First-principles data

Si<sub>2</sub>CGe (Fmm2), (100) facet, slab thickness = 3.5 Å by HSE06 -> calculated smallest direct gap 0.702 eV
wurtzite Si<sub>0.5</sub>Ge<sub>0.5</sub> by PBEsol -> shear modulus (Hill average) 56.08 GPa, Young's modulus (Hill average) 136.9 GPa, elastic constant C11 166.0 GPa, elastic constant C12 46.27 GPa, elastic constant C13 30.51 GPa, elastic constant C33 189.6 GPa
Pb<sub>2</sub>SnSeTe<sub>2</sub> (P1), neutral Sn on the Te site (SnTe) (site 1 of 4), supercell size: 24 atoms, reference: pure elements by optB88-vdW (remark: doubtful: it includes the strain energy of another functional's geometry) -> formation energy 1.53 eV
ZnGa<sub>2</sub>O<sub>4</sub> spinel, Zn-site Na (NaZn), 1 out of 8 by r2SCAN -> lattice constant a 8.357 Å, mean distance from the doped site to its 4 nearest neighbours 2.122 Å, change in volume per atom 1.062 %